Calculated properties

Q: What does RPBE on rescaled rev-vdW-DF2 geometries give for Cl substituting for one Al atom at a depth of 2.2 Å in Al/Ir-terminated IrAl(110) (remark: the same calculation in rev-vdW-DF2 missed its lab check on pure metals)?
A: The substitution energy of Cl for Al (Cl referenced to gas-phase HCl minus ½ H2, Al to solid Al) is 6.60 eV and the energy of segregation from the corresponding site 4.4 Å deep to this site (negative if favorable) is -0.97 eV.

Q: What does RPBE on rescaled rev-vdW-DF2 geometries give for Br_Ta defect at a depth of 3.3 Å in N-terminated ε-TaN(10-11) (remark: the same calculation in rev-vdW-DF2 missed its lab check on pure metals)?
A: The substitution energy of Br for Ta (Br referenced to gas-phase HBr minus ½ H2, Ta to solid Ta) is 7.20 eV.

Q: What does RPBE on rescaled rev-vdW-DF2 geometries give for gallium incorporated at one Si lattice site 4.5 Å beneath the IrSi(011) surface (Si-terminated) (axes chosen so that b < a < c) (remark: the same calculation in rev-vdW-DF2 missed its lab check on pure metals)?
A: The ΔE for host + GaH3(g) → host with Ga in place of one Si + 3/2 H2(g) + Si(s) is -0.22 eV.

Task: estimate the r2SCAN+rVV10 on rescaled rev-vdW-DF2 geometries result for iodine incorporated at one Al lattice site 1.1 Å beneath the Al3Ta(110) surface (Al-terminated) (structural relaxation displaces iodine from the site) (remark: the same calculation in rev-vdW-DF2 missed its lab check on pure metals; metastable, as the impurity lies lower away from the site).
Answer: substitution energy of I for Al (I referenced to gas-phase HI minus ½ H2, Al to solid Al) 1.90 eV and energy of segregation from the corresponding site 4.0 Å deep to this site (negative if favorable) -3.05 eV